Computed values

Q: What does r²SCAN+rVV10//rev-vdW-DF2 give for the CH$_{3}$CH$_{2}$CH$_{3}$ adsorbate on the Al/Rh-terminated RhAl(110) facet (remark: the same calculation in rev-vdW-DF2 missed its lab check on binding energies)?
A: The harmonic Gibbs free energy of adsorption at 10 Pa and 200 °C is 0.62 eV, the harmonic Gibbs free energy of adsorption at 10 Pa and 300 °C is 0.84 eV and the harmonic Gibbs free energy of adsorption at 10 Pa and 400 °C is 1.06 eV.

Q: What does r²SCAN+rVV10 give for wurtzite AlN with Zn on 16.7% of the cation sites and Ti on 16.7% of the cation sites (stress-free, one quasi-random Al32Zn8Ti8N48 cell, uniform polarization reversal through the layered hexagonal structure)?
A: The transition-state cell volume normalized per cation site is 20.62 Å³, the c/a ratio at the transition state is 1.295 and the calculated energy gap (at the transition state) is 0.45 eV.

Task: estimate the r²SCAN+rVV10 result for a lone W adatom at a step of Ag(100) whose edge runs along a close-packed row (remark: this method missed its lab check on barriers; the adatom is metastable, as it's lower once it enters or rearranges the surface).
Answer: diffusion barrier for hops on the terrace above the step 0.482 eV, E$_{d}$ for hopping along the lower side of the step edge 0.409 eV, E$_{hop}$ for descent over the step (from the upper edge) 0.899 eV, ES barrier for descent by hopping, E$_{saddle}$(step) − E$_{saddle}$(terrace) 0.483 eV, push-out barrier for step descent, from the upper edge 0.339 eV and Ehrlich–Schwoebel barrier for exchange (step-descent saddle energy minus terrace saddle energy) -0.077 eV

Q: What does RPA+rSE@PBEsol//r²SCAN+rVV10 give for MeOH adsorbed on amorphous HfO2 with 6.7 OH per nm² (coverage 0.84 per nm², intact) (remark: not checked against measurements; one small patch, and a learned potential made the glass)?
A: The adsorption energy, defined as E(adsorbate/surface) − E(surface) − E(free adsorbate) is -1.15 eV.

Task: estimate the DD-r²SCAN result for the complex formed by Si-site B and O-site C in α-quartz silica (P3$_{2}$21) (in its lowest form at each charge) (remark: the supercell may bias an open shell's anisotropy; not checked against measurements).
Answer: minimum principal component of the elastic dipole tensor, charge state -1, Fermi level at the valence band maximum (positive for expansion) -3.0 eV, intermediate principal component of the defect elastic dipole in charge state -1, Fermi energy at the valence-band maximum, positive for a defect that expands the host -1.8 eV and maximum eigenvalue of the elastic dipole tensor P$_{ij}$ for q = -1 and E$_{F}$ = E$_{VBM}$ (positive = expansive) 3.5 eV

Task: estimate the PBE0-D3(BJ)//ωB97X-D3(BJ) result for the gas-phase dissociative ionization e⁻ + InCl2(NMe2) → InCl(NMe2) + Cl⁺ + 2 e⁻ (remark: not checked against measurements).
Answer: 0 K thermochemical threshold energy 16.57 eV

Task: estimate the HSE06 on r²SCAN+rVV10 geometries result for tetragonal (P42/nmc) Hf0.5Zr0.5O2 with Sm on 12.5% of the cation sites and compensating vacancies on 3.12% of the O sites (stress-free, one quasi-random Hf14Zr14Sm4O62 cell) (remark: the same calculation in r2SCAN+rVV10 missed its lab check; the polar phase is strongly distorted; the tetragonal cell is distorted, and is tetragonal only on average; nearer to cubic than to tetragonal).
Answer: energy above the polar orthorhombic phase (Pca2_1) -21.8 meV per formula unit

Task: estimate the harmonic transition-state theory on r²SCAN+rVV10//rev-vdW-DF2 result for decomposition of adsorbed CH$_{3}$C(C)CHC(C)C to adsorbed CH$_{3}$C(C)CHCC and adsorbed atomic carbon on the Ru(0001) surface (remark: the same calculation in rev-vdW-DF2 missed its lab check on barriers).
Answer: 200 °C forward rate constant, log10(k/s⁻¹) 3.9, 300 °C forward rate constant, log10(k/s⁻¹) 5.6, 400 °C forward rate constant, log10(k/s⁻¹) 6.8 and log10 of the backward rate constant in site⁻¹ s⁻¹ at 300 °C and unit coverages 1.4

Q: What does r²SCAN+rVV10 give for rock-salt MgO ((001) film at +2% biaxial strain, space group I4/mmm) (remark: not checked against measurements)?
A: The oxygen character of the valence-band-edge states is 0.98, the relative contribution of O orbitals to the CB edge is 0.51 and the relative contribution of Mg orbitals to the CB edge is 0.49.

Task: estimate the HISS result for a Si vacancy with added 3 H near the interface of SiO2 on Si(001) (model 3) (3.4 Å into the Si from interface 1) (remark: one site in one model; shallow levels aren't counted).
Answer: q(E$_{F}$ = E$_{VBM}$), Si 1 e and stable charge state at the Si CBM -1 e

Q: What does scalar-relativistic r²SCAN give for the isolated neutral Ca–Ba diatomic system (lowest electronic state found)?
A: The highest occupied molecular orbital (HOMO) energy at r = 2.2 Å is -2.84 eV, the highest occupied molecular orbital (HOMO) energy at r = 2.4 Å is -2.87 eV, the highest occupied molecular orbital (HOMO) energy at r = 2.6 Å is -2.90 eV, the highest occupied molecular orbital (HOMO) energy at r = 2.8 Å is -2.87 eV, the highest occupied molecular orbital (HOMO) energy at r = 3 Å is -2.66 eV and the highest occupied molecular orbital (HOMO) energy at r = 3.25 Å is -2.43 eV.

Q: What does CCSD(T)//ωB97X-D3(BJ) give for the reaction FeO(OH)(g) + e⁻ → FeO⁻(g) + OH(g) (remark: not checked against measurements; some of this molecule's thresholds have a large triples correction; a ground state's spin is unsure)?
A: The 0 K thermochemical threshold energy is 2.61 eV.

Task: estimate the rev-vdW-DF2 result for adsorbed SiBr$_{4}$ on the silicon-terminated (210) surface of HfSi (indexed with b < c < a).
Answer: nearest-neighbour Br_ads–Hf_surf distance 2.83 Å and longest bromine-silicon bond length in the adsorbate 2.31 Å

Q: What does RPBE//rev-vdW-DF2 give for the reaction Rh(C2H4)2Cp(g) + 15/2 H2(g) → Rh(s) + 2 C2H4(g) + 5 CH4(g) (remark: this method missed its lab check, putting depositions too far uphill)?
A: The electronic energy change of the reaction, ΔE is -6.50 eV, the reaction free energy at 200 °C with each gas at 1 bar is -5.08 eV, the reaction free energy at 300 °C with each gas at 1 bar is -5.00 eV and the reaction free energy at 400 °C with each gas at 1 bar is -4.90 eV.

Task: estimate the PBEsol result for oxygen-doped wurtzite Al$_{0.75}$Sc$_{0.25}$N (6.25% of the anion sites) with 2.08% compensating cation vacancies ((0001) film at 0% biaxial strain, one quasi-random Al35Sc12N45O3 cell) (remark: the same calculation in r2SCAN+rVV10 missed its lab check).
Answer: in-plane optical dielectric constant (perpendicular to c) 5.05 and extraordinary component of the high-frequency dielectric tensor, E ∥ c 5.26

Task: estimate the rev-vdW-DF2 result for HCOO on Mo(110) with 8.9 preadsorbed Cl atoms per nm² (1.12 nm² cell) (remark: the layer rearranges into a higher form than its reference, and a lower one may exist).
Answer: Bader charge on the adsorbate (net) -0.66 e, change in work function due to adsorption 0.12 eV and highest-frequency harmonic mode of the adsorbate 2939 1/cm

Q: What does rev-vdW-DF2 give for a single In adatom on monolayer WSe2 (unreacted with the surface) (remark: the same calculation in r2SCAN+rVV10 missed its lab check)?
A: The adatom adsorption energy vs. free atom, sign chosen so that positive means bound is 0.94 eV.

Q: What does PBE0-D3(BJ) give for gaseous Rh(EtCp)(cod) (cod: 1,5-cyclooctadiene)?
A: The permanent dipole moment is 0.44 D, the HOMO energy level is -5.37 eV, the calculated energy difference between the LUMO and the HOMO is 5.13 eV, the E$_{ZPE}$ is 850.2 kJ/mol, the standard-state entropy at 298 K is 506 J/(mol K) and the harmonic vibrational frequency of the most intense IR band is 3003 1/cm.

Q: What does r²SCAN ΔSCF on r²SCAN+rVV10 geometries give for a C atom (in C6H19N2Si, which has no bond to the surface; bonded to 3 H and Si; C-Si 1.87 Å) of reacted SiMe2(NMe2)2 (turned into C6H19N2Si (with H from the slab, with no bond to the surface)) on (111) face of TiN with a full O adlayer, one-third H-capped, occupying the positions of the missing next N layer (coverage 1.08 per nm²) (remark: not checked against measurements; an idealized termination; other products may be lower)?
A: The initial-state part of the C 1s shift (relative to C bonded to 3 H and Si in gaseous SiMe2(NMe2)2, after adding the adsorbate-free surface's work function) is 1.92 eV.

Q: What does r²SCAN-D4//ωB97X-D3(BJ) give for gaseous Ru(OH) (name: hydroxoruthenium) (remark: not checked against measurements; a ground state's spin is unsure)?
A: The adiabatic electron affinity E$_{ea}$ is 1.05 eV.

Task: estimate the r²SCAN ΔSCF on r²SCAN+rVV10 geometries result for a C atom (bonded to H, 2 C and Ru; one of 3 alike) of intact adsorbed (2,4-dimethylpentadienyl)(ethylcyclopentadienyl)ruthenium on clean W(110) surface (coverage 0.88 per nm²) (remark: its lab check passed, but had no case like this; partly dissociated, with a bond stretched by over 18%).
Answer: Fermi-referenced C 1s XPS binding energy calibrated to a single measured peak 284.67 eV

Task: estimate the HSE06 result for polar Pca2₁ ZrO$_{2}$ containing Gd on 18.8% of cation sites together with compensating O-site vacancies on 4.69% of O sites (stress-free, one quasi-random Zr26Gd6O61 cell) (remark: not checked against measurements; the polar phase is strongly distorted; a more distorted form of the stress-free polar phase is lower; 4f levels left out).
Answer: calculated energy gap (counting any defect levels) 5.02 eV

Task: estimate the RPBE//rev-vdW-DF2 result for I loss from cyclic CH(SiI)CHCHCHCH* to cyclic CH(Si)CHCHCHCH* and adsorbed I on Si-terminated NbSi$_{2}$(10-12).
Answer: activation energy from the adsorbed reactant 0.19 eV

Task: estimate the HSE06+rVV10 on r²SCAN+rVV10 geometries result for single Bi atom on unsupported 1H-phase MoTe$_{2}$ monolayer with one Mo atom removed (remark: the same calculation in r2SCAN+rVV10 missed its lab check).
Answer: binding strength at the deepest site, measured from the isolated atom (positive if bound) 3.44 eV, E$_{TS}$ (through-sheet penetration, free atom = 0) -1.10 eV, energy of the most strongly bound site measured from the adatom state on the pristine sheet -2.96 eV and energy relative to an adatom on the pristine sheet at the transition state for passing through -0.63 eV

Q: What does LAK ΔSCF on r²SCAN geometries give for an O atom (neighbours Ga at 1.80 Å (which has 4 O), Zn at 1.96 Å (4 O), In at 2.12 Å (6 O); 3.21 Å from the defect) at interstitial H (charge -1; as H on metal; nearest metals Zn at 1.6 Å, In at 1.8 Å, In at 3.2 Å, In at 3.4 Å and Ga at 3.5 Å) in In-Ga-Zn oxide (amorphous, 2:1:1 metal atomic ratio) (remark: not checked against measurements; a learned potential made the glass; usually not the lowest form at this charge; includes a lasting rearrangement of the glass; without the cell's charged background, about 0.2 eV higher per unit of positive charge)?
A: The O 1s binding energy relative to the average for oxygen in the defect-free film is -0.33 eV.

Q: What does harmonic transition-state theory on RPBE//rev-vdW-DF2 give for the reaction cyclo[C(CH3)(NCH3)N(CH3)Si]* → SiN(C(CH3)(NCH3))(CH3)* on Ir(111)?
A: The 200 °C forward rate constant, log10(k/s⁻¹) is 7.4, the 300 °C forward rate constant, log10(k/s⁻¹) is 8.3, the 400 °C forward rate constant, log10(k/s⁻¹) is 8.9 and the log10(k$_{rev}$/s⁻¹) at 300 °C is 2.6.

Q: What does HSE06 give for a Ge vacancy defect in rutile germanium dioxide (P4$_{2}$/mnm) (charge -3, spin 1/2, about C1 symmetry, nucleus: Ge with 6 O at 1.74 to 1.97 Å, 1.91 Å from the atom with the most spin)?
A: The germanium-73 quadrupole coupling constant (QCC) is 36.5 MHz, the EFG asymmetry parameter η is 0.19, the N↑ − N↓ in the atom's Voronoi cell is -0.008 electrons, the s-orbital spin population in the atom's PAW sphere is -0.004 electrons, the p-orbital spin population in the atom's PAW sphere is -0.008 electrons and the d-orbital spin population in the atom's PAW sphere is -0.001 electrons.

Q: What does ωB97M-V/SMD//B3LYP-D4 with no outer waters give for the aqueous ligand exchange [Ga(H$_{2}$O)$_{6}$]³⁺ + C$_{2}$O$_{4}$²⁻ → [Ga(C$_{2}$O$_{4}$)(H$_{2}$O)$_{4}$]⁺ + 2 H$_{2}$O (ligand, in any protonation state: oxalate) (remark: this method missed its lab check; the method's mean absolute error on like measurements is 8.1 log units)?
A: The log stability constant (log₁₀ K) at 25 °C is 24.5 and the standard reaction free energy ΔG° at 25 °C is -139.9 kJ/mol.

Q: What does transition-state theory on HSE06-D3(BJ)//r²SCAN+rVV10 give for WCl5 adsorbed on a full inhibitor layer of bis(dimethylamino)dimethylsilane (bound by SiMe2(NMe2)2 + H* → SiC4H12N* + C2H7N; 1.8 per nm²) on amorphous Al$_{2}$O$_{3}$ surface bearing 7.2 OH groups per nm² (1.11 nm² cell, gas at 10 Pa) (remark: not checked against measurements; it binds more strongly between the inhibitors; one patch of a glass that a learned potential made; rates may be too high at low temperature; the slab has a lower form; with estimated vibrations)?
A: The log10 of the equilibrium fractional coverage by the intact molecule at 400 °C, ignoring reactions is -7.2.

Q: What does PBEsol give for monoclinic ZrO$_{2}$, space group P21/c (clamped to the polar phase's (011) plane at +3% biaxial strain, in its own lowest orientation) (remark: not checked against measurements)?
A: The mean static relative permittivity at constant strain is 23.0, the static permittivity normal to the film (at fixed strain, with its long axis at about 45° to the film's normal, its twofold axis in the film's plane and the normal within its obtuse angle) is 23.4, the orientationally averaged ε$_{∞}$ is 5.54, the minimum principal value of the static relative permittivity tensor at fixed strain is 19.3, the intermediate principal low-frequency dielectric constant at constant strain, ionic plus electronic is 24.8 and the greatest principal value of the static relative permittivity tensor at zero strain change is 25.0.

Q: What does rev-vdW-DF2 give for subsurface interstitial F under the Ni/Si-terminated NiSi(111) surface (axes b < a < c, the most weakly bound atom of an adsorbed layer of 10.4 F atoms/nm² (8 per cell), with the others left on the surface, most stable site 2.15 to 4.3 Å deep) (remark: a host atom moved far off its site)?
A: The z(F) − z(top atoms of clean surface) is -3.51 Å, the shortest F–Si distance is 1.81 Å, the shortest F–Ni distance is 2.08 Å, the nearest-neighbor F–F distance between this atom and the rest of the layer is 5.58 Å and the Bader net atomic charge Q(F) is -0.86 e.

Task: estimate the PBE0-D3(BJ) result for gaseous [Y(nPr)3]2.
Answer: permanent dipole moment 0.71 D, HOMO energy level -5.58 eV, calculated energy difference between the LUMO and the HOMO 5.12 eV, E$_{ZPE}$ 1442.1 kJ/mol, standard-state entropy at 298 K 878 J/(mol K) and harmonic vibrational frequency of the most intense IR band 2722 1/cm